| Formula | Space group | System | Functional | Remark | Result |
|---|---|---|---|---|---|
| Te3As4 | R-3m | - | SCAN+rVV10 | - | DOS within ~0.2 eV of E<sub>F</sub> 0.096 states/eV per atom |
| CoGeNi<sub>3</sub>Si<sub>3</sub> | R3 | ε<sub>biax</sub> = -3% in the (0001) plane | r2SCAN meta-GGA | - | DOS within ~0.2 eV of E<sub>F</sub> 0.341 states/eV per atom; strain-induced change in total energy 21.82 meV/atom; mean in-plane stress (negative in compression) -10.64 GPa |
| IrRuZnGa | F-43m | +2% biaxial strain in the (110) plane | MS2 | - | DOS within ~0.2 eV of E<sub>F</sub> 0.912 states/eV per atom; Fermi velocity averaged over the Fermi surface 4.449 10⁵ m/s |
| Mg4Au3Sb | I4/mmm | - | BEEF-vdW | - | DOS within ~0.2 eV of E<sub>F</sub> 0.269 states/eV per atom |
| manganese rhodium antimonide (Mn<sub>2</sub>Rh<sub>3</sub>Sb) | P-3m1 | - | vdW-DF-C09 | - | DOS within ~0.2 eV of E<sub>F</sub> 0.605 states/eV per atom; near-E<sub>F</sub> spin polarization -1.86 %; max. atomic spin moment m<sub>s</sub> 3.732 Bohr magnetons |
| intermetallic Mg<sub>2</sub>Cu | P-3m1 | - | HSE06 hybrid DFT | - | DOS within ~0.2 eV of E<sub>F</sub> 0.293 states/eV per atom |
| lithium barium cadmium germanide (Li<sub>2</sub>BaCd<sub>2</sub>Ge<sub>2</sub>) | R-3m | +2% uniaxial strain parallel to [1-100] | OFR2 | - | DOS within ~0.2 eV of E<sub>F</sub> 0.248 states/eV per atom |
| CoNb | Pm-3m | on the lattice of CoV | DFT-LDA | - | DOS within ~0.2 eV of E<sub>F</sub> 1.539 states/eV per atom; Fermi velocity averaged over the Fermi surface 3.917 10⁵ m/s; max. atomic spin moment m<sub>s</sub> 0.000 Bohr magnetons |
| intermetallic Pd<sub>4</sub>InGa<sub>5</sub> | Cm | - | SOGGA | - | DOS within ~0.2 eV of E<sub>F</sub> 0.277 states/eV per atom |
| uranium copper phosphide (UCuP<sub>2</sub>) | I4/mmm | ε<sub>biax</sub> = +4.5% in the (001) plane | r2SCAN meta-GGA | - | DOS within ~0.2 eV of E<sub>F</sub> 0.686 states/eV per atom; near-E<sub>F</sub> spin polarization 62.39 %; max. atomic spin moment m<sub>s</sub> 1.837 Bohr magnetons |
| Pt<sub>3</sub>SSe<sub>3</sub>Te<sub>2</sub> | Cm | - | mBEEF | - | DOS within ~0.2 eV of E<sub>F</sub> 0.186 states/eV per atom |
| tungsten | Im-3m | -1.5% uniaxial strain parallel to [111] | DFT (PBEsol) | - | DOS within ~0.2 eV of E<sub>F</sub> 0.458 states/eV per atom; Fermi velocity averaged over the Fermi surface 8.125 10⁵ m/s; strain-induced change in total energy 5.407 meV/atom; uniaxial stress (+ tensile, − compressive) -6.734 GPa |
| MnIr2 | Cmcm | - | r2SCAN meta-GGA | not the ground state; doubtful | DOS within ~0.2 eV of E<sub>F</sub> 0.946 states/eV per atom |
| intermetallic TaNb<sub>7</sub> | I4/mmm | - | rev-vdW-DF2 | - | DOS within ~0.2 eV of E<sub>F</sub> 1.472 states/eV per atom |
| intermetallic Nb<sub>5</sub>WMn<sub>4</sub> | P4/mmm | - | r2SCAN meta-GGA | - | DOS within ~0.2 eV of E<sub>F</sub> 0.518 states/eV per atom |
| intermetallic Ti<sub>4</sub>TaAl<sub>5</sub> | P4/mmm | ε<sub>biax</sub> = +1.6% in the (001) plane | SCAN+rVV10 | - | DOS within ~0.2 eV of E<sub>F</sub> 0.732 states/eV per atom |
| calcium technetium fluoride (CaTcF<sub>6</sub>) | R-3 | -3% (0001) biaxial strain, out-of-plane dimension fixed | HLE17 | doubtful: the average over energy may be far from the value at the Fermi level itself, and can even change the other way | DOS within ~0.2 eV of E<sub>F</sub> 2.040 states/eV per atom |
| intermetallic Ta<sub>3</sub>PdAu<sub>2</sub> | P4/mmm | in the Ta<sub>3</sub>PdPt<sub>2</sub> lattice | optB88-vdW | - | DOS within ~0.2 eV of E<sub>F</sub> 0.624 states/eV per atom |
| intermetallic Ti<sub>8</sub>W | I4/mmm | in the V<sub>8</sub>W lattice | r2SCAN meta-GGA | - | DOS within ~0.2 eV of E<sub>F</sub> 1.448 states/eV per atom |
| Re2Se3Te | P3m1 | - | DFT-LDA | - | DOS within ~0.2 eV of E<sub>F</sub> 1.028 states/eV per atom |
| intermetallic TiNi<sub>2</sub>Pt | P4/mmm | - | DFT-LDA | - | DOS within ~0.2 eV of E<sub>F</sub> 0.359 states/eV per atom; Fermi velocity averaged over the Fermi surface 2.266 10⁵ m/s |
| intermetallic Ta<sub>7</sub>Pd | Pm-3 | - | vdW-DF-cx | - | DOS within ~0.2 eV of E<sub>F</sub> 1.160 states/eV per atom |
| intermetallic Ta<sub>2</sub>Al<sub>3</sub> | Cmcm | at a pressure of 10 GPa | DFT-LDA | - | DOS within ~0.2 eV of E<sub>F</sub> 0.554 states/eV per atom |
| hafnium zirconium tantalum sulfide (HfZrTaS<sub>6</sub>) | P3m1 | at a pressure of 0.5 GPa | r2SCAN+D3(BJ) | - | DOS within ~0.2 eV of E<sub>F</sub> 0.283 states/eV per atom |